DFT results

At the r2SCAN+U level, schafarzikite (FeO4Sb2) shows a calculated band gap of 1.60 eV.
At the DFT-r2SCAN level, Bi2GeO5 (space group Cmc21) shows an energy gain upon hole self-trapping of 0.383 eV and a depth of the hole polaron level of 1.18 eV.
According to r2SCAN+rVV10, MgHf4N5 (space group I4/m) has a surface energy of the most stable facet and termination of 1.94 J/m2 and a work function of the most stable termination of the lowest-energy surface of 2.02 eV.
According to r2SCAN+U+rVV10, AsLiMnO5 (space group P-1) has a bulk modulus of 106 GPa.
According to r2SCAN+U, alpha-MnMoO4 has a calculated min. direct gap of 2.66 eV and a bandgap calculated with spin–orbit coupling (SOC) of 2.66 eV.
At the r2SCAN+rVV10 level, BiCo2O6 (space group P-31m) shows a bulk modulus of 140 GPa.
At the DFT-r2SCAN level, the (110) surface of Ba5Ga6O14 (space group Cmc21) shows a γ_surf of 0.79 J/m2.
According to DFT-HSE06, GeO3Ti (space group I4/m) has a calculated min. direct gap of 3.07 eV, a bandgap calculated with spin–orbit coupling (SOC) of 3.07 eV, a density of 3.88 g/cm³ and an energy relative to competing phases of 167 meV per atom.
According to DFT-r2SCAN, Mo2Se3Tc (space group P21/m) has a net spin moment of 0.00 μB per atom.
According to DFT-r2SCAN, Se4SnZr (space group Imm2) has a net spin moment of 0.00 μB per atom.
According to DFT-HSE06, CdCo16Ge7O32 (space group Cm) has a density of 5.87 g/cm³ and an energy relative to competing phases of 35 meV per atom.
According to DFT-r2SCAN, CHf3Zn3 (space group Fd-3m) has a calculated band gap of 0.00 eV.